Task: estimate the Stillinger-Weber (force field) result for CdHgTe2 [P3m1].
Answer: volume 33.8 Å³/atom

Q: What does r²SCAN+D3(BJ) give for Mo2Se3Te [P3m1] (-1.5% uniaxial strain along [11-20])?
A: The energy relative to the unstrained cell is 2.539 meV/atom and the uniaxial stress, positive in tension is -2.555 GPa.

Task: estimate the GGA-PBEsol result for ZrFe4Al8 [I4/mmm] (magnetic moments reversed on every other (110) plane).
Answer: density 4.932 g/cm³ and mean distance to the nearest neighbour 2.531 Å

Q: What does GGA-PBEsol give for KCu3O2 [R-3m]?
A: The lattice constant a is 6.143 Å, the lattice constant c is 8.993 Å, the density is 4.437 g/cm³ and the mean distance to the nearest neighbour is 1.949 Å.

Task: estimate the LDA (VWN) result for a sheet of WMoS2Se2.
Answer: theoretical band gap 1.55 eV

Q: What does SCAN give for Pt3Cd3In2 [Pmm2]?
A: The density of states within about 0.2 eV of the Fermi level is 0.323 states/eV per atom.

Q: What does optB88-vdW give for orthorhombic ZnSiN2 (ε_[100] = +0.5%, uniaxial)?
A: The hole mass (harmonic mean over directions) is 1.206 m_e, the energy relative to the unstrained cell is 0.236 meV/atom and the uniaxial stress, positive in tension is 1.446 GPa.

Q: What does r²SCAN+D3(BJ) give for SnCl4 [P2/c] (+0.8% biaxial strain in the (001) plane) (remark: doubtful)?
A: The mean electron effective mass is 0.85 m_e.

Q: What does GGA-PBE give for HfTiC [R3m] (biaxially strained by -1% in the (0001) plane)?
A: The lattice constant a is 3.167 Å, the lattice constant c is 15.15 Å, the density is 9.022 g/cm³, the mean distance to the nearest neighbour is 2.166 Å, the shortest distance from Hf to its first shell of neighbours is 2.265 Å and the longest distance from Hf to its first shell of neighbours is 2.265 Å.

Task: estimate the GGA-PBE result for HfTiCN [P3m1].
Answer: theoretical band gap 0.00 eV

Q: What does GGA-PBE give for Y2InGaO6 [P-6m2]?
A: The mean electron effective mass is 0.38 m_e.

In experiments on Sb2Te3 (rhombohedral, R-3m) at ambient pressure, the band gap is 0.3 eV.
Task: estimate the HSE06 hybrid DFT result for Sb2Te3 [R-3m] (at a pressure of 6 GPa).
Answer: theoretical band gap 0.00 eV

Q: What does GGA-PBE give for LaMnFeGe2 [I-4m2] (+3% uniaxial strain along [110]) (remark: doubtful)?
A: The volume is 18.4 Å³/atom.

Task: estimate the r2SCAN meta-GGA result for PbSiGe2 [P-4m2].
Answer: formation energy 0.20 eV/atom

Q: What does GGA-PBEsol give for CoAu2Cu [C2/m] (+2% biaxial strain in the (100) plane)?
A: The lattice constant a is 8.505 Å, the lattice constant b is 2.796 Å, the lattice constant c is 4.996 Å, the density is 14.68 g/cm³, the mean distance to the nearest neighbour is 2.648 Å and the shortest distance from Cu to its first shell of neighbours is 2.648 Å.

Task: estimate the GGA-PBE result for B2NSb [P3m1] (biaxially strained by -1% in the (0001) plane).
Answer: density of states at the Fermi level 0.226 states/eV per atom, energy relative to the unstrained cell 1.867 meV/atom and mean in-plane stress, positive in tension -2.323 GPa

Q: What does rev-vdW-DF2 give for TiMo3Se3Te5 [P3m1]?
A: The formation energy is -0.49 eV/atom.

Task: estimate the r²SCAN+rVV10 result for SrSnBr4 [P4/nmm] (at a pressure of 3 GPa).
Answer: lattice constant a 5.447 Å, lattice constant c 11.33 Å, density 5.199 g/cm³, mean distance to the nearest neighbour 2.909 Å, shortest distance from Br to its first shell of neighbours 2.695 Å and longest distance from Br to its first shell of neighbours 3.414 Å

Q: What does r2SCAN meta-GGA give for a free-standing 2D crystal of LaTe2I2 (with the lattice vectors of HfTe2I2)?
A: The theoretical smallest direct gap is 0.654 eV.

Task: estimate the rSCAN result for YBi2 [Cmce] (+5.4% shear strain between [001] and [100]).
Answer: density of states within about 0.4 eV of the Fermi level 0.394 states/eV per atom

Q: What does MACE-MPA-0 (machine-learned potential) give for TiTaGe4 [F222] (biaxially strained by -0.5% in the (100) plane)?
A: The volume is 16.0 Å³/atom.

Task: estimate the GGA-PBEsol result for Mn2P2O7 [P2_1/c] (biaxially strained by +1.6% in the (001) plane) (remark: not the ground state).
Answer: largest spin moment on one atom 4.396 μB

Q: What does GGA-PBEsol give for TiO2 [P3_121] (with the lattice vectors of SnO2)?
A: The mean distance to the nearest neighbour is 1.803 Å and the mean distance from the Ti site to its 4 nearest neighbours is 1.810 Å.

Task: estimate the GGA-PBE result for a free-standing 2D crystal of GeMoTe3 (remark: not the ground state; doubtful: a missing or small moment may come from starting with too little spin, or none).
Answer: density of states within about 0.2 eV of the Fermi level 1.131 states/eV per atom, spin polarisation near the Fermi level 13.09 % and largest spin moment on one atom 0.085 μB

Q: What does GGA-PBE give for Ru2PtCoSi4 [Pm]?
A: The volume is 13.5 Å³/atom.

Q: What does CHGNet 0.3.0 (machine-learned potential) give for L10 NiFe [P4/mmm] (remark: without LO-TO splitting)?
A: The highest zone-center phonon frequency is 155 cm-1.

When BaS (NaCl type, Fm-3m) is measured, the smallest direct gap is 3.94 eV (single crystal, 2 K, direct gap at X point).
Task: estimate the GGA-PBEsol result for BaS [Pm-3m].
Answer: theoretical smallest direct gap 1.374 eV

Q: What does GGA-PBE give for W2CoNi [Pmmm] (biaxially strained by +2.25% in the (001) plane)?
A: The lattice constant a is 2.730 Å, the lattice constant b is 3.817 Å, the lattice constant c is 5.265 Å, the density is 14.69 g/cm³, the mean distance to the nearest neighbour is 2.621 Å and the shortest distance from Co to its first shell of neighbours is 2.632 Å.

Task: estimate the MACE-MPA-0 (machine-learned potential) result for Lu4CoSn8 [Pmm2] (biaxially strained by -0.5% in the (001) plane).
Answer: energy relative to the unstrained cell 0.373 meV/atom and mean in-plane stress, positive in tension -0.488 GPa

Q: What does DFT-LDA give for Ti3V2C2N3 [R3m]?
A: The formation energy is -1.47 eV/atom.

Q: What does GGA-PBEsol give for Sr2VReS6 [Fm-3m]?
A: The density of states within about 0.2 eV of the Fermi level is 0.525 states/eV per atom, the spin polarisation near the Fermi level is 23.86 %, the shear modulus (Hill average) is 29.10 GPa, the Young's modulus (Hill average) is 78.92 GPa, the elastic constant C11 is 123.1 GPa and the elastic constant C12 is 75.36 GPa.

Q: What does rVV10 give for NbWMo2S8 [P-6m2]?
A: The lowest optical phonon at the zone centre (negative if imaginary) is 17.52 cm⁻¹.